SevenNet-0 (machine-learned potential) run on sodium iron hafnium telluride (NaFeHfTe4) in Cm finished: shear modulus (VRH average) = 9.36 GPa, Young's modulus (Voigt–Reuss–Hill average) = 25.07 GPa, VRH Poisson's ratio = 0.339, polycrystalline P-wave velocity = 2.433 km/s, transverse wave speed cT in a polycrystalline solid = 1.200 km/s, Debye characteristic temperature from elastic data = 132.1 K
PET-OMAD-S (machine-learned potential) run on Sr4Cu6AlGa intermetallic in Fmm2 finished: shear modulus (VRH average) = 22.79 GPa, Young's modulus (Voigt–Reuss–Hill average) = 59.04 GPa, VRH Poisson's ratio = 0.295, polycrystalline P-wave velocity = 3.914 km/s, transverse wave speed cT in a polycrystalline solid = 2.109 km/s, Debye characteristic temperature from elastic data = 248.8 K
PET-MAD-S 1.6+D3(BJ) (machine-learned potential) run on Cs3KPd2H4 in Amm2 finished: shear modulus (VRH average) = 7.06 GPa, Young's modulus (Voigt–Reuss–Hill average) = 18.52 GPa, VRH Poisson's ratio = 0.312, polycrystalline P-wave velocity = 2.403 km/s, transverse wave speed cT in a polycrystalline solid = 1.257 km/s, Debye characteristic temperature from elastic data = 144.5 K
SG4 run on TlVN2 in Fd-3m finished: shear modulus (VRH average) = 23.67 GPa, Young's modulus (Voigt–Reuss–Hill average) = 66.51 GPa, elastic stiffness c11 = 134.9 GPa, elastic stiffness c12 = 107.5 GPa, elastic stiffness c44 = 34.10 GPa
PET-OMAD-S (machine-learned potential) run on indium cadmium sulfide (In4CdS3) in P2/c finished: shear modulus (VRH average) = 14.55 GPa, Young's modulus (Voigt–Reuss–Hill average) = 39.87 GPa, VRH Poisson's ratio = 0.370, polycrystalline P-wave velocity = 3.412 km/s, transverse wave speed cT in a polycrystalline solid = 1.552 km/s, Debye characteristic temperature from elastic data = 183.3 K
PET-OMat-S (machine-learned potential) run on ScSe (scandium monoselenide) in P63/mmc, using the ScTe cell parameters finished: shear modulus (VRH average) = 23.73 GPa, Young's modulus (Voigt–Reuss–Hill average) = 56.23 GPa, elastic stiffness c11 = 54.37 GPa, elastic stiffness c12 = 6.59 GPa, elastic stiffness c13 = 20.59 GPa, elastic stiffness c33 = 71.06 GPa
r2SCAN meta-GGA run on cesium zinc bismuth arsenide (CsZn4Bi2As) in P4/mmm (remark: doubtful: the cell is unstable against strain in DFT) finished: shear modulus (VRH average) = 12.24 GPa, Young's modulus (Voigt–Reuss–Hill average) = 32.24 GPa, elastic stiffness c11 = 50.02 GPa, elastic stiffness c12 = 29.43 GPa, elastic stiffness c13 = 19.16 GPa, elastic stiffness c33 = 36.11 GPa
r2SCAN meta-GGA run on hafnium palladium silicide (Hf3Pd4Si4) in Immm finished: shear modulus (VRH average) = 93.03 GPa, Young's modulus (Voigt–Reuss–Hill average) = 238.3 GPa, VRH Poisson's ratio = 0.281, polycrystalline P-wave velocity = 5.466 km/s, transverse wave speed cT in a polycrystalline solid = 3.017 km/s, Debye characteristic temperature from elastic data = 398.4 K